First-principles data

Q: What does PBEsol give for a Bi dopant on a Si site (Bi(Si)) (site 4 of 4) in monoclinic ordered Sn0.1Si0.4Ge0.5 [#8] (1 in 12)?
A: The calculated gap between filled and empty levels is 0.000 eV.

Task: estimate the PBE result for the tetragonal ordered Hf0.5Ti0.5N(110) surface [#123] (8.8 Å film).
Answer: density of states within about 0.2 eV of the Fermi level 0.499 states/eV per atom

Task: estimate the PW91 result for orthorhombic AlAsGaP [#24].
Answer: energy of mixing from GaAlAs2 and GaAlP2 in the P-4m2 structure 3.876 meV/atom

Q: What does PBE give for the orthorhombic B2CoFe(010) surface [#38] (7.2 Å film)?
A: The surface energy is 3.19 J/m2.

Q: What does r2SCAN give for a Ga dopant on a Si site (Ga(Si)) in rhombohedral CdGeO6SiZn [#146] (1 in 4)?
A: The calculated widest gap near the Fermi level is 2.981 eV and the calculated gap between filled and empty levels is 0.000 eV.

Q: What does HSE03 give for a sheet of trigonal ordered In0.5Ga0.5Se [#164] (3 layers) (remark: doubtful)?
A: The electron affinity is 4.35 eV.

Q: What does LDA give for a neutral vacant La site (Va(La)) in trigonal LaYO3 (lanthanum yttrium oxide) [#156] (30-atom cell)?
A: The net spin moment of the cell is 2.999 μB and the largest spin moment on one atom is 0.234 μB.

Task: estimate the PET-OMat-S (machine-learned potential) result for the orthorhombic Ge2NiPd(100) surface [#31] (5.3 Å film).
Answer: surface energy 1.04 J/m2

Task: estimate the SevenNet-0 (machine-learned potential) result for a neutral vacant Ge site (Va(Ge)) in trigonal As2Ge2Te5 [#164] (36-atom cell, from the pure elements) (remark: doubtful: it includes the strain energy of another functional's geometry).
Answer: formation energy 0.37 eV

Task: estimate the r2SCAN+SOC result for the (110) facet of cubic Au (gold) [#225] (4.3 Å film).
Answer: work function 5.11 eV
Experiment gives it a work function of 5.2 eV (fcc, single crystal, (110) face).

Q: What does PBEsol give for the rhombohedral C2SiZr(11-20) surface [#160] (9.9 Å film)?
A: The electron affinity is 2.60 eV.

Q: What does LDA give for a sheet of monoclinic BrClCu [#8] (1 layer) (remark: doubtful)?
A: The work function is 6.52 eV.